First-principles data

r²SCAN-D4//PBE0-D3(BJ) run on gas-phase reaction SiCp(OMe)3 → SiCp(OMe)2 + OMe (remark: not checked against measurements) finished: BDE at 298 K = 469.8 kJ/mol
ωB97M(2)//PBE0-D3(BJ) run on gas-phase reaction TaEt2 → TaEt + Et finished: BDE at 298 K = 318.7 kJ/mol
r²SCAN-D4//PBE0-D3(BJ) run on gas-phase reaction In(NHtBu)3 → In(NHtBu)2 + NHtBu (remark: not checked against measurements) finished: BDE at 298 K = 237.4 kJ/mol
ωB97M(2)//PBE0-D3(BJ) run on gas-phase reaction InCl2I → InCl2 + I (remark: not checked against measurements) finished: BDE at 298 K = 258.7 kJ/mol
CCSD(T)//PBE0-D3(BJ) run on the gas-phase reaction PF5 → PF4 + F finished: BDE at 298 K = 552.7 kJ/mol
ωB97M-V//PBE0-D3(BJ) run on gas-phase reaction Rh(C5Me5)(CO)2 → Rh(CO)2 + C5Me5 (remark: not checked against measurements; unsure, as CCSD(T) disagrees) finished: BDE at 298 K = 356.7 kJ/mol, reaction Gibbs free energy at 298 K and 1 bar = 289 kJ/mol, reaction Gibbs free energy at 500 K and 1 bar = 243 kJ/mol, reaction Gibbs free energy at 700 K and 1 bar = 198 kJ/mol
ωB97M(2)//PBE0-D3(BJ) run on gas-phase reaction Ru(iPr-amd)2(CO)2 → Ru(iPr-amd)2(CO) + CO, iPr-amd: N,N'-diisopropylacetamidinato (remark: this method missed its lab check) finished: BDE at 298 K = 200.0 kJ/mol
ωB97M(2)//PBE0-D3(BJ) run on gas-phase reaction Si(SiH3)(NMe2)3 → Si(NMe2)3 + SiH3 finished: BDE at 298 K = 325.8 kJ/mol
r²SCAN-D4//PBE0-D3(BJ) run on gas-phase reaction GeMeF3 → GeMeF2 + F finished: BDE at 298 K = 529.9 kJ/mol
r²SCAN-D4//PBE0-D3(BJ) run on the gas-phase reaction Zr(NH2)(OMe)3 → Zr(OMe)3 + NH2 (remark: not checked against measurements) finished: BDE at 298 K = 385.7 kJ/mol
PBE0-D3(BJ) run on gas-phase reaction SeMe(SMe) → SeMe + SMe (remark: not checked against measurements) finished: BDE at 298 K = 233.8 kJ/mol, ΔS(298 K, 1 bar) for the reaction = 146 J/(mol K)
ωB97M-V//PBE0-D3(BJ) run on gas-phase reaction Ga(OH) → Ga + OH (remark: not checked against measurements) finished: BDE at 298 K = 453.2 kJ/mol, reaction Gibbs free energy at 298 K and 1 bar = 422 kJ/mol, reaction Gibbs free energy at 500 K and 1 bar = 400 kJ/mol, reaction Gibbs free energy at 700 K and 1 bar = 378 kJ/mol
r²SCAN-D4//PBE0-D3(BJ) run on gas-phase reaction GaF2Cl → GaF2 + Cl (remark: not checked against measurements) finished: BDE at 298 K = 396.2 kJ/mol
CCSD(T)//PBE0-D3(BJ) run on gas-phase reaction Ge(SiMe3)Cl3 → GeCl3 + SiMe3 finished: BDE at 298 K = 336.9 kJ/mol
ωB97M-V//PBE0-D3(BJ) run on gas-phase reaction SiH3(NMe2) → SiH3 + NMe2 (remark: not checked against measurements) finished: BDE at 298 K = 377.5 kJ/mol, reaction Gibbs free energy at 298 K and 1 bar = 327 kJ/mol, reaction Gibbs free energy at 500 K and 1 bar = 293 kJ/mol, reaction Gibbs free energy at 700 K and 1 bar = 259 kJ/mol
r²SCAN-D4//PBE0-D3(BJ) run on gas-phase reaction Ga(dmap)3 → Ga(dmap)2 + dmap, dmap: 1-dimethylamino-2-propoxo (remark: not checked against measurements) finished: BDE at 298 K = 349.7 kJ/mol
ωB97M(2)//PBE0-D3(BJ) run on gas-phase reaction Li(acnac) → Li + acnac, acnac: 4-methylamino-3-penten-2-onato (remark: not checked against measurements) finished: BDE at 298 K = 432.5 kJ/mol
PBE0-D3(BJ) run on gas-phase reaction NiCl2(PMe3)2 → NiCl(PMe3)2 + Cl (remark: a ground state's spin is unsure) finished: BDE at 298 K = 324.7 kJ/mol, ΔS(298 K, 1 bar) for the reaction = 167 J/(mol K)
CCSD(T)//PBE0-D3(BJ) run on the gas-phase reaction Sn(NH2)3(NMe2) → Sn(NH2)3 + NMe2 (remark: not checked against measurements) finished: BDE at 298 K = 256.5 kJ/mol
CCSD(T)//PBE0-D3(BJ) run on gas-phase reaction GeCl4(NH2Me) → GeCl4 + MeNH2 (remark: not checked against measurements) finished: BDE at 298 K = 28.1 kJ/mol
ωB97M-V//PBE0-D3(BJ) run on gas-phase reaction SrCp2 → SrCp + Cp (remark: not checked against measurements) finished: BDE at 298 K = 383.2 kJ/mol, reaction Gibbs free energy at 298 K and 1 bar = 332 kJ/mol, reaction Gibbs free energy at 500 K and 1 bar = 295 kJ/mol, reaction Gibbs free energy at 700 K and 1 bar = 259 kJ/mol
PBE0-D3(BJ) run on gas-phase reaction TiCp(NEtMe)3 → TiCp(NEtMe)2 + NEtMe (remark: not checked against measurements) finished: BDE at 298 K = 258.8 kJ/mol, ΔS(298 K, 1 bar) for the reaction = 223 J/(mol K)
CCSD(T)//PBE0-D3(BJ) run on the gas-phase reaction YCp2Ph → YCp2 + Ph (remark: not checked against measurements; the program warned about an electronic state) finished: BDE at 298 K = 349.6 kJ/mol
r²SCAN-D4//PBE0-D3(BJ) run on gas-phase reaction TiCl(NH2)3 → TiCl(NH2)2 + NH2 (remark: not checked against measurements) finished: BDE at 298 K = 355.0 kJ/mol